Si(100)-(2×1) surface with one OH and one H per dimer (all OH on one side of the dimer row) after substitution of F for OH at 0.8 sites/nm², recoil ejection of F from the surface, F bonded to 1 surface Si atom and 0.59 Å lower than the highest atom, initial velocity along the outward normal, 1.18 nm² supercell, T = 0 K by RPBE on r2SCAN geometries (remark: the same calculation in r2SCAN missed its lab check on differences between elements' cohesive energies) → energy cost of removing a neutral fluorine atom with all atomic positions fixed 5.62 eV